{"compound": "Cu(100), with half a layer of Cl in fourfold hollows (c(2×2))", "system": "RuO4 adsorbed, 1.01 nm² cell", "method": "transition-state theory on optB88-vdW//r2SCAN+rVV10", "remark": "not checked against measurements", "Arrhenius activation energy of molecular desorption (250 °C) [eV]": 0.26, "log10 of the rate constant of molecular desorption in s⁻¹ (150 °C)": 11.7, "log10 of the rate constant of molecular desorption in s⁻¹ (250 °C)": 12.4, "log10 of the rate constant of molecular desorption in s⁻¹ (350 °C)": 12.7, "log10 of the rate constant of molecular desorption in s⁻¹ (450 °C)": 13.0}
{"compound": "clean (0001) surface of ruthenium", "system": "reaction Hf(MeCp)2Me2 → Hf(MeCp)Me2* + MeCp* (Hf(MeCp)2Me2 = dimethylbis(methylcyclopentadienyl)hafnium) at a full inhibitor layer of aniline (bound by aniline → C6H6N* + ½ H2; 1.9 per nm²), less one molecule per cell,, 1.57 nm² supercell", "method": "r2SCAN+rVV10", "remark": "not checked against measurements; other bonds change too", "reaction energy (from the separated reactants to the adsorbed products) [eV]": -2.48}
{"compound": "amorphous HfO2 with 6.7 OH per nm²", "system": "H2O adsorbed on a full inhibitor layer of benzotriazole (bound by benzotriazole + OH* → C6H4N3* + H2O; 4.2 per nm²), 1.19 nm² cell, gas at 10 Pa", "method": "transition-state theory on HSE06-D3(BJ)//r2SCAN+rVV10", "remark": "r2SCAN+rVV10 missed its lab check on layers' densities and losses; one patch of a glass that a learned potential made", "log10 of the equilibrium fractional coverage by the intact molecule, ignoring reactions (250 °C)": -3.5}
{"compound": "clean (110) surface of tungsten", "system": "reaction Al(iBu)3 → C12H26Al* + H* (by C-H scission; Al(iBu)3 = triisobutylaluminium) at a full inhibitor layer of aniline (bound by aniline → C6H6N* + ½ H2; 2.7 per nm²), 1.48 nm² supercell", "method": "optB88-vdW//r2SCAN+rVV10", "remark": "not checked against measurements", "transition-state energy (relative to the separated reactants) [eV]": 0.31, "activation barrier (from the adsorbed state) [eV]": 1.85, "shift of the transition-state energy by the inhibitor (inhibited less uninhibited surface, each at its best site) [eV]": 2.40, "reaction energy (from the separated reactants to the adsorbed products) [eV]": -0.49}
{"compound": "bare TiN(100)", "system": "reaction [C6H6N]* + Ru(EtCp)(NC4H4) → EtCp* + [C6H6N]Ru(NC4H4) (Ru(EtCp)(NC4H4) = (ethylcyclopentadienyl)(pyrrolyl)ruthenium) at a full inhibitor layer of aniline (bound by aniline → C6H6N* + ½ H2; 4.5 per nm²), 1.78 nm² cell", "method": "r2SCAN+rVV10", "remark": "not checked against measurements; from a constrained structure, not a true saddle; its electronic state is in doubt", "activation barrier (from the adsorbed state) [eV]": 6.53}
{"compound": "β-Si3N4(0001) with 6.0 OH and 6.0 NH per nm², carrying the product of O-H* + MoCp2H2 → O-MoH(C5H5)2* + H2", "system": "reaction MoH(C5H5)2* + H2 → MoH2(C5H5)2* + H* (with that H on an atom that held the fragment, and then MoC10H12 leaves to the gas), 1.50 nm² supercell", "method": "optB88-vdW//r2SCAN+rVV10", "remark": "not checked against measurements; the slab has a lower form", "activation barrier (from the adsorbed state) [eV]": 1.38, "transition-state energy (relative to the separated reactants) [eV]": 1.27, "reaction energy (from the separated reactants to the adsorbed products) [eV]": -0.21, "reaction energy (from the separated reactants to the separated products) [eV]": 0.80, "desorption energy of the gaseous product [eV]": 1.02}
{"compound": "amorphous SiO2 with 4.1 OH per nm²", "system": "tris(methylcyclopentadienyl)yttrium adsorbed on a full inhibitor layer of (dimethylamino)trimethylsilane (bound by SiMe3(NMe2) + H* → SiC3H9* + C2H7N; 2.8 per nm²), 1.45 nm² cell", "method": "r2SCAN+rVV10", "remark": "one patch of a glass that a learned potential made; the slab has a lower form", "shortest distance from the molecule's Y to an inhibitor's H [Å]": 2.60, "height of the precursor's Y above the undisturbed layer's top heavy atom [Å]": 2.0, "net Bader charge of the adsorbed molecule [e]": 0.00}
{"compound": "clean (110) surface of molybdenum", "system": "MoF6 adsorbed on a full inhibitor layer of butylphosphonic acid (bound by BuPO3H2 → PC4H10O3* + ½ H2; 5.9 per nm²), 1.54 nm² supercell", "method": "r2SCAN+rVV10", "remark": "the adsorbed precursor is ionized, so this holds only at about one per cell", "shortest distance from the molecule's F to an inhibitor's H [Å]": 2.25, "height of the precursor's Mo above the undisturbed layer's top heavy atom [Å]": 2.7, "net Bader charge of the adsorbed molecule [e]": -0.68}